Calculations on Al on Hf's site next to Lu on Hf's site in monoclinic HfO2 [P21/c] (charge -1, spin 1/2, about C1 symmetry, nucleus: Lu with 7 O at 2.13 to 2.57 Å, part of the defect, 2.57 Å from the atom with the most spin) with DD-PBE0 on HSE06 geometries (remark: this charge is never the stable one) yield a net spin on the atom (in its Voronoi cell) of 0.009 electrons.